Simulation summary

At the r2SCAN+rVV10 level, a two-dimensional (2D) nanosheet of TaTi2Se6 [C2/m, #12] (1-layer) shows a formation enthalpy of -1.10 eV atom⁻¹.
At the DFT (PBEsol) level, the (11-20) facet of wurtzite InN (5.3-Å-thick slab) (remark: doubtful: it includes the strain energy of another functional's geometry) shows a surface formation energy of 1.46 J m-2.